compound	space group	case	method	vacuum work function [eV]
Mn2GaGe	No. 123	(101)-oriented surface	r2SCAN meta-GGA	4.1